| Formula | Space group | Case | Theory | Remark | Result | expt. |
|---|---|---|---|---|---|---|
| KCu4S3 | #123 | r²SCAN geometry | HSE06 hybrid DFT | - | v_F (Fermi-surface average) 3.94 ×10⁵ m/s | - |
| bare W(110) | - | reaction HfCpCl3 → Hf(C5H5)Cl2* + Cl* (HfCpCl3 = trichloro(cyclopentadienyl)hafnium) at a full inhibitor layer of acetic acid (bound by AcOH → C2H3O2* + ½ H2; 7.4 per nm²), 1.48 nm² cell | r²SCAN+rVV10 | not checked against measurements; the inhibitors move aside, over an unknown barrier | energy of the transition state with respect to the separated reactants 1.90 eV; activation energy from the adsorbed state 2.49 eV; reaction energy before product desorption, relative to the separated reactants 1.09 eV | - |
| non-crystalline Al2O3 with 7.2 surface OH groups per square nanometer | - | Mo(C6H6)2 adsorbed on a full inhibitor layer of (dimethylamino)trimethylsilane (bound by SiMe3(NMe2) + H* → SiC3H9* + C2H7N; 2.7 per nm²), 1.11 nm² supercell | r²SCAN+rVV10 | one patch of a glass that a learned potential made; the slab has a lower form | smallest separation between an C atom of the molecule and an H atom of an inhibitor 2.71 Å; z(Mo, precursor) − z(top heavy atom, undisturbed layer) 1.9 Å; Bader charge of the adsorbate 0.01 e | - |
| RbIn4 | I4/mmm | r2SCAN structure | LAK | - | product of bulk resistivity and electron mean free path for current along a, with constant mean free path 17.4 ×10⁻¹⁶ Ω m²; c-axis ρ₀λ figure of merit in the constant-mean-free-path approximation 60.9 ×10⁻¹⁶ Ω m²; ρ×λ figure of merit (constant mean free path, from the isotropic average of the conductivity tensor) 22.9 ×10⁻¹⁶ Ω m² | - |
| rhodium (243) | #225 | vicinal to (111), no surface reconstruction | LDA on rescaled PBEsol geometries | not checked against measurements | electron work function 5.19 eV | Rh (Fm-3m): work function = 4.65 eV |
| non-crystalline HfO2 with 6.7 surface OH groups per square nanometer | - | reaction O-H* + Hf(NMe2)4 → O-Hf(NMe2)3* + HNMe2 (Hf(NMe2)4 = tetrakis(dimethylamido)hafnium) at a full inhibitor layer of butanethiol (bound by BuSH + OH* → C4H9S* + H2O; 3.3 per nm²), less one molecule per cell,, 1.19 nm² supercell | HSE06-D3(BJ)//r²SCAN+rVV10 | not checked against measurements; one patch of a glass that a learned potential made; the separated products may be too high | reaction energy between isolated reactants and isolated products -1.66 eV | - |
| IrAl thermal ALD on Al/Ir-terminated IrAl(110) using sequential pulses of Ir(acac)3, Al(CH3)3 and H2 | - | doses: 10 Pa for 2 s then 100 Pa for 10 s then 100 Pa for 10 s, with 5 s purges, acac: acetylacetonate | a mean-field microkinetic model on RPBE//rev-vdW-DF2 (worse than guessing on published processes) | this model missed its lab check; the model has no sink for the precursor's carbon, so any that stays limits growth; no growth of IrAl; that may be false, as this functional puts deposition too far uphill | net per-cycle Al growth at 100 °C 0.00 atoms/nm²; net per-cycle Ir growth at 100 °C 0.00 atoms/nm²; net per-cycle Al growth at 200 °C 0.00 atoms/nm²; net per-cycle Ir growth at 200 °C 0.00 atoms/nm²; net per-cycle Al growth at 300 °C 0.00 atoms/nm²; net per-cycle Ir growth at 300 °C 0.00 atoms/nm² | - |
| diamond cubic Si | Fd-3m | Cr on Si's site, net spin 2 μB at charge 0 and 3 μB at charge -1 | r2SCAN meta-GGA | may be a broken-symmetry spin state; one charge would lose its carrier to a band; such values missed their lab check | relaxation energy in charge state 0, from the equilibrium geometry of charge state -1 0.14 eV; electron–phonon coupling strength (Huang–Rhys factor) in charge state 0, from the geometry of charge state -1 8.7; ħΩ (charge 0, 0/-1 configuration coordinate) 16 meV; relaxation energy in charge state -1, from the equilibrium geometry of charge state 0 0.09 eV; electron–phonon coupling strength (Huang–Rhys factor) in charge state -1, from the geometry of charge state 0 6.0; ħΩ (charge -1, 0/-1 configuration coordinate) 15 meV | - |
| intermediate in the aqueous oxidation of the Si-Si bond of SiH(GeH3)(SiH3)-SiH3 (a cluster model of SiGe) by H2O2 | - | 3 further explicit waters, etchant at 1 mol/L, multistep oxidation; at this point: with the bond whole | ωB97M-V/SMD//B3LYP-D4 | - | Wiberg bond order between the central Si and the leaving Si 0.94; central Si atomic charge (IAO) 0.02 e; partial charge on the leaving silicon from intrinsic atomic orbital analysis 0.51 e | - |
| aqueous conversion of [In(C3H2O4)(OH)(H2O)3] (octahedral, singlet, ligand bound by 2 carboxyl O) to [In(C3H2O4)(OH)(H2O)4] (octahedral, singlet, ligand bound by 1 carboxyl O) | - | balanced by liquid water; ligand, in any protonation state: malonate | LC-ωPBE-D3(BJ)/SMD//B3LYP-D4 with no outer waters | not checked against measurements | ΔG° at 25 °C 35.0 kJ mol⁻¹ | - |
| surface reaction CHCHCCH(ads) + O(ads) → CHCCHC(ads) + OH(ads) on Ru(10-15) | - | - | harmonic transition-state theory on optB88-vdW//rev-vdW-DF2 | the same calculation in rev-vdW-DF2 missed its lab check on barriers | log10 of the forward reaction rate per site in s⁻¹ at unit coverages and 200 °C -0.3; log10 of the forward reaction rate per site in s⁻¹ at unit coverages and 300 °C 2.0; log10 of the forward reaction rate per site in s⁻¹ at unit coverages and 400 °C 3.7; log₁₀(k_−1/s⁻¹), reverse step, per site with θ = 1 for each reacting adsorbate, T = 300 °C 3.5 | - |
| low-density a-InGaZnO4 (ρ = 4.75 g/cm³) | - | In atom (neighbours O at 2.01, 2.05, 2.09 and 2.10 Å; nearest metal In at 3.22 Å; 2.15 Å from the defect) at an O vacancy (charge +2; the missing O was bonded to 2 In and 1 Ga; nearest metals In at 2.1 Å, In at 2.3 Å, Ga at 2.7 Å, Ga at 3.3 Å and Ga at 3.9 Å) | r2SCAN meta-GGA | not checked against measurements; a learned potential made the glass; without the cell's charged background, about 0.2 eV higher per unit of positive charge; with the core hole its sign may differ | initial-state ΔBE(In 1s) vs. the In mean in the defect-free film 0.29 eV; initial-state In 1s core-level binding energy shift relative to the same atom in the defect-free structure 0.57 eV | - |
| bare NiSi(010), in the setting Pnma, whose b is the shortest axis | - | N atom (bonded to O and Co, and to Si and Ni of the surface) of intact adsorbed Co(CO)3(NO), coverage 0.89 per nm² | r²SCAN+rVV10 | the thin slab distorts; the surface is metastable, as it has a lower form; partly dissociated, with a bond stretched by over 18%; a bond of the surface opens | bonded N–O distance 1.50 Å; bonded N–Co distance 2.02 Å; distance from adsorbate N to the bonded surface Si atom 1.83 Å; distance from adsorbate N to the bonded surface Ni atom 2.01 Å; height relative to the topmost heavy atom of the surface before adsorption 0.9 Å | - |
| gaseous Mo(MeCp) | - | name: (methylcyclopentadienyl)molybdenum | binary-encounter-Bethe (BEB) theory on Hartree-Fock orbitals with an ωB97M-V threshold | not checked against measurements; Hartree-Fock's electronic state may differ from DFT's | ionization rate constant K_iz for Maxwellian electrons at T_e = 2 eV 2.3e-15 m³/s; ionization rate constant K_iz for Maxwellian electrons at T_e = 3 eV 1e-14 m³/s; ionization rate constant K_iz for Maxwellian electrons at T_e = 5 eV 4.2e-14 m³/s; ionization rate constant K_iz for Maxwellian electrons at T_e = 10 eV 1.6e-13 m³/s | - |
| 180° domain boundary on (31-40) in wurtzite AlN | - | IDB*, kink density 1 per 3.5 cells, wall displacement via kink migration, ε_xx = ε_yy = -1% with z along the polar axis | r²SCAN+rVV10 | this method missed its lab check | excess thickness due to the domain wall 3 pm | - |
| Zr(NEtMe)4 adsorbed on fluorinated β-Ga2O3(010), with 2.9 terminal F and 8.7 bridging F per nm² | - | molecularly adsorbed at 0.49 per nm² | HSE06-D3//r²SCAN+rVV10 | not checked against measurements; the surface is metastable, as it has a lower form; a bond of the surface opens | E_ads (negative for stable adsorption) -3.43 eV | - |